r2SCAN run on strontium neptunium oxide Sr2Np2O7 [P21/m, No. 11] finished: effective mass of holes in the b direction = 3.4 m_e
r2SCAN run on potassium pyrosulfate (K2S2O7) [C2/c, No. 15] finished: hole mass parallel to the c-axis = 16 m_e, effective mass of holes in the b direction = 39 m_e
r2SCAN run on magnesium gallium arsenide MgGaAs [C2, No. 5] finished: effective mass of holes in the b direction = 0.13 m_e, hole eff. mass (3° from a) = 0.63 m_e, effective hole mass along a direction tilted 3° from the normal to the a–b plane = 0.90 m_e
r2SCAN run on MgInGaF6 [P312] finished: hole effective mass in the ab plane = 2.0 m_e, hole mass parallel to the c-axis = 1.4 m_e
r2SCAN run on Ba5Y2Al2ZrO13 [P63/mmc, No. 194] finished: hole effective mass in the ab plane = 2.3 m_e, hole mass parallel to the c-axis = 11 m_e
r2SCAN+rVV10 run on KPrGeSe4 [P21, No. 4] finished: effective mass of holes in the b direction = 0.27 m_e, hole eff. mass (7° from a) = 3.3 m_e, effective hole mass along a direction tilted 7° from the normal to the a–b plane = 10 m_e
r2SCAN+rVV10 run on Rb2BeGeBr6 [R3, No. 146] finished: hole effective mass in the ab plane = 2.4 m_e, hole mass parallel to the c-axis = 2.0 m_e
r2SCAN+rVV10 run on CsIn2Sn2Br7 [Imm2] finished: hole effective mass along the a axis = 0.19 m_e, hole mass parallel to the c-axis = 1.3 m_e
r2SCAN+U+rVV10 run on sodium calcium titanium chloride NaCaTiCl6 [C2/c, No. 15] finished: hole eff. mass (2° from a) = 4.9 m_e, effective hole mass along a direction tilted 2° from the normal to the a–b plane = 16 m_e, effective mass of holes in the b direction = 40 m_e
r2SCAN+rVV10 run on rubidium potassium silver phosphide RbKAgP [P21/m, No. 11] finished: hole effective mass at 6° from [101] = 3.2 m_e, effective mass of holes in the b direction = 4.0 m_e, hole effective mass at 3° from [10−1] = 9.8 m_e
r2SCAN+U run on cesium cobalt scandium fluoride CsCoScF6 [C2/m, No. 12] finished: effective mass of holes in the b direction = 3.5 m_e
r2SCAN+rVV10 run on LaSbO3 [P21/m, No. 11] finished: hole effective mass along the a axis = 0.59 m_e, effective mass of holes in the b direction = 0.82 m_e, hole effective mass mh* normal to the (001) plane = 21 m_e
r2SCAN+rVV10 run on C6H10O3N2·H2O [P1, No. 1] finished: hole effective mass at 2° from [110] = 1.5 m_e, hole effective mass at 10° from [101] = 21 m_e, hole effective mass at 22° from [1−1−1] = 28 m_e
r2SCAN+rVV10 run on copper(II) tetracyanoborate (CuB2C8N8) [C2/m, No. 12] finished: hole effective mass along the a axis = 27 m_e
r2SCAN run on cesium uranium osmium oxide CsUOsO6 [Imma, No. 74] finished: hole effective mass along the a axis = 0.39 m_e, hole mass parallel to the c-axis = 5.0 m_e, effective mass of holes in the b direction = 9.0 m_e
r2SCAN run on KBrF6 [R-3m] finished: hole effective mass in the ab plane = 5.4 m_e, hole mass parallel to the c-axis = 2.1 m_e
r2SCAN run on RbLiCu2(SO4)2(OH)·H2O [Cm, No. 8] finished: effective mass of holes in the b direction = 33 m_e, hole effective mass at 6° from [10−1] = 37 m_e
r2SCAN+U+rVV10 run on potassium calcium manganese chloride KCa2MnCl8 [P2/m, No. 10] finished: hole effective mass at 17° from [101] = 5.6 m_e, hole effective mass at 13° from [10−1] = 13 m_e
r2SCAN+U run on gallium chromium iridium oxide GaCrIrO6 [P42nm, No. 102] finished: hole effective mass in the ab plane = 2.3 m_e, hole mass parallel to the c-axis = 2.9 m_e
r2SCAN+U run on AgNi3(HPO4)2(PO4) [C2/c] finished: hole eff. mass (14° from a) = 8.6 m_e, effective hole mass along a direction tilted 14° from the normal to the a–b plane = 11 m_e
r2SCAN run on Ca2PaNpO8 [P2/m] finished: mh* (2° from a*) = 1.4 m_e, effective mass of holes in the b direction = 3.2 m_e, hole effective mass at 2° from the c axis = 7.7 m_e
r2SCAN+rVV10 run on Cd(XeF2)(BF4)2 [P21/c, No. 14] finished: effective mass of holes in the b direction = 7.2 m_e, hole mass parallel to the c-axis = 12 m_e
r2SCAN run on Cs3In3(PO4)4 [C2/c, No. 15] finished: hole effective mass at 6° from the c axis = 23 m_e
r2SCAN run on potassium iron sulfide KFe2S3 [Cmcm, No. 63] finished: hole mass parallel to the c-axis = 1.8 m_e, hole effective mass along the a axis = 7.7 m_e, effective mass of holes in the b direction = 8.0 m_e
r2SCAN+rVV10 run on potassium thallium technetium chloride KTlTcCl6 [P-31c, No. 163] finished: hole effective mass in the ab plane = 3.3 m_e, hole mass parallel to the c-axis = 2.7 m_e
r2SCAN run on Ra2HIO6 [Cm, No. 8] finished: effective hole mass along a direction tilted 5° from the normal to the a–b plane = 6.0 m_e, effective mass of holes in the b direction = 6.7 m_e, hole eff. mass (5° from a) = 41 m_e
r2SCAN run on potassium chromium telluride KCr3Te3 [P63/m, No. 176] finished: hole effective mass in the ab plane = 3.7 m_e, hole mass parallel to the c-axis = 1.1 m_e
r2SCAN run on bismuth niobium oxide Bi3NbO7 [C2221, No. 20] finished: hole effective mass along the a axis = 1.6 m_e, effective mass of holes in the b direction = 2.6 m_e, hole mass parallel to the c-axis = 4.7 m_e
r2SCAN run on bismuth iridium sulfide BiIrS [Pca21, No. 29] finished: effective mass of holes in the b direction = 0.48 m_e, hole effective mass along the a axis = 0.56 m_e, hole mass parallel to the c-axis = 0.86 m_e
r2SCAN+rVV10 run on francium lead chloride FrPb2Cl5 [I4/mcm, No. 140] finished: hole effective mass in the ab plane = 2.3 m_e, hole mass parallel to the c-axis = 12 m_e
r2SCAN run on La3AlVS7 [P63] finished: hole effective mass in the ab plane = 17 m_e, hole mass parallel to the c-axis = 1.1 m_e
r2SCAN run on barium aluminum oxide Ba2Al2O5 [Imma, No. 74] finished: hole effective mass along the a axis = 0.98 m_e, hole mass parallel to the c-axis = 2.8 m_e